DFT results

compound, system, theory, remark, ionisation energy from the bulk band edge (mean of both faces) [eV]
isolated slab with 6 metal-atom layers built from bulk antipolar Pbca HfO2 in the (100) orientation, "indexed on a 10.0 × 5.2 × 5.0 Å cell, with 1 × (3 O replaced by 2 N) on each face per 26 Å² cell", r2SCAN+rVV10, the same calculation in HSE06 missed its lab check; the k-mesh can miss a band edge, 7.68